First-principles data

[hybrid DFT (HSE06)] SrCu2(SeO3)2Cl2 [P21] (remark: with a line 93% as strong at 723 cm⁻¹): frequency of the strongest infrared line in HSE06 = 688 cm⁻¹
[DFT (r2SCAN)] monoclinic Sc₃Te₂Se₂(101) [#12]: surface energy = 0.3 J/m2
[DFT (r2SCAN)] rhombohedral In₂Ti₃ [#166]: spin polarisation of the current, negative for the minority spin = 0.00 %, lowest plasma frequency of any direction = 1.85 eV, highest plasma frequency of any direction = 1.95 eV, resistivity times mean free path = 36.5 10⁻¹⁶ Ω m², resistivity times mean free path, along the best axis = 34.4 10⁻¹⁶ Ω m², resistivity times mean free path, along the worst axis = 37.6 10⁻¹⁶ Ω m²
[DFT (r2SCAN)] orthorhombic MgTb₂Ge₃ [#62]: bulk modulus = 71 GPa
[DFT (r2SCAN)] rhombohedral Al₂SrLi₂Ge₂(101̄7) [#166]: surface energy = 0.7 J/m2
[DFT (r2SCAN)] orthorhombic CuMg₂Gd [#63]: density = 5.14 g/cm³, energy above competing phases = 7 meV/atom, cohesive energy = 2.98 eV/atom, states at Fermi level = 0.48 per eV per atom
[r²SCAN+U] ZnAlCrO4 [P4122], temperature: 300 (remark: without scattering by spins): lattice thermal conductivity in its best direction at 300 K by the Boltzmann equation in r2SCAN+U = 30.79 W/(m K), mean lattice thermal conductivity with one isotope of each element at 300 K by the Boltzmann equation in r2SCAN+U = 31.66 W/(m K), lattice thermal conductivity along a at 300 K by the Boltzmann equation in r2SCAN+U = 30.79 W/(m K), lattice thermal conductivity along b at 300 K by the Boltzmann equation in r2SCAN+U = 30.79 W/(m K), lattice thermal conductivity along c at 300 K by the Boltzmann equation in r2SCAN+U = 30.55 W/(m K)
[r²SCAN with the gap of HSE06, with independent particles] Ruddlesden-Popper dicalcium manganate [#142]: film's extinction coefficient k at 248 nm = 1.29, film's refractive index n at 248 nm = 2.43
[DFT (r2SCAN)] tetragonal Nb₂Ba₃S₇ [#139]: spin polarisation of the current, negative for the minority spin = 0.00 %, lowest plasma frequency of any direction = 0.38 eV, highest plasma frequency of any direction = 3.60 eV, resistivity times mean free path = 34.8 10⁻¹⁶ Ω m², resistivity times mean free path, along the best axis = 23.3 10⁻¹⁶ Ω m², root-mean-square Fermi velocity = 6.03 10⁵ m/s
[DFT (r2SCAN)] orthorhombic Zn₂PtCa [#62]: density = 7.99 g/cm³, energy above competing phases = 2 meV/atom, cohesive energy = 3.36 eV/atom, states at Fermi level = 0.443 per eV per atom
[DFT (r2SCAN)] trigonal In₆Si₂O₇(112̄0) [#147]: surface energy = 0.3 J/m2
[Boltzmann equation in r²SCAN] tetragonal HgMgTe₂ [#115]: share of the lattice thermal conductivity that is tunnelling between modes at 300 K by the Boltzmann equation in r2SCAN = 4.23 %, ratio of the lattice thermal conductivity in r2SCAN at 300 K in the best direction to that in the worst = 1.34, lattice thermal conductivity in r2SCAN at 300 K in the worst direction = 1.11 W/(m K), mean width of the phonons, as a share of their frequency, in r2SCAN at 300 K = 4.2 %, mean lattice thermal conductivity at 300 K by the Boltzmann equation in r2SCAN = 1.37 W/(m K)
[r²SCAN+U] La2FeGaO6 [P21/c]: density = 6.88 g/cm³, energy above competing phases = 11 meV/atom
[DFT (r2SCAN)] hexagonal ScRbO₂ [#194]: net moment = 0.0 μB/atom
[r²SCAN, for the best-conducting or the mean polarisation] tetragonal BiSc₂O [#129] (remark: above a zero of ε1 at 0.69 eV that is too damped to count): energy of the lowest plasmon for the best-conducting or the mean polarisation = 13.47 eV
[DFT (r2SCAN)] monoclinic CaGeP₂O₈ [#15]: density = 3.63 g/cm³, energy above competing phases = -6 meV/atom, cohesive energy = 5.46 eV/atom
[DFT (r2SCAN)] hexagonal Rh₁₂Ca₂Sb₇(123̄1) [#174]: surface energy = 1.3 J/m2
[r²SCAN, with independent particles] cubic cobalt monogermanide: film's extinction coefficient k at 193 nm = 3.10, film's refractive index n at 193 nm = 2.09
[DFT (r2SCAN)] monoclinic Bi₅TiLi₁₁ [#8]: largest coupling of a longitudinal thickness vibration = 0.7 %, largest longitudinal piezoelectric strain coefficient = 5.3 pC/N, largest longitudinal piezoelectric stress coefficient = 0.28 C/m², largest transverse coefficient e31,f of a clamped film = 0.22 C/m², largest longitudinal piezoelectric voltage coefficient = 32.0 mV m/N, largest harvesting figure e31,f²/ε = 0.3 GPa
[DFT (r2SCAN)] orthorhombic MoPrN₂ [#62] (remark: 4f moments left out): net moment = 0.0 μB/atom
[DD-RSH-CAM with spin-orbit coupling] InAlP2 [P-4m2]: computed excess of the least direct gap over the band gap by DD-RSH-CAM = 0.22 eV
[DFT (r2SCAN)] tetragonal Ru₂NbTb [#123]: shear modulus = 66 GPa, Young's modulus = 176 GPa
[r²SCANh] monoclinic Mo₃Cs₂O₁₀ [#15]: volume = 19 Å³/atom
[DFT (r2SCAN)] triclinic GaIn₂Ba₈ [#2]: density = 4.69 g/cm³, energy above competing phases = 13 meV/atom, cohesive energy = 2.51 eV/atom, states at Fermi level = 0.41 per eV per atom
[DFT (r2SCAN)] LiTi3O6 [Cm], (20-1) surface: surface energy = 0.9 J/m2
[DFT (r2SCAN)] orthorhombic GaAg₂Ca(111) [#62]: surface energy = 0.9 J/m2
[r²SCAN+rVV10, from the optical spectrum] tetragonal CoTi₄Sb₂ [#140]: plasma energy of the free electrons = 1.54 eV
[hybrid DFT (HSE06)] monoclinic MgTeO₄ [#13]: net moment = 0.0 μB/atom
[hybrid DFT (HSE06)] HfSnO4 [Cmmm]: computed least direct gap = 4.15 eV, density = 8.11 g/cm³
[r²SCAN+U] scheelite-type BaWO4 [I41/a]: volume = 17 Å³/atom
[DFT (r2SCAN)] tetragonal Ti₂Ba₂O₅ [#123]: shear modulus = 84 GPa, Young's modulus = 208 GPa
[DFT (r2SCAN)] tetragonal AlBeTa₄ [#124]: energy of formation = -0.2 eV/atom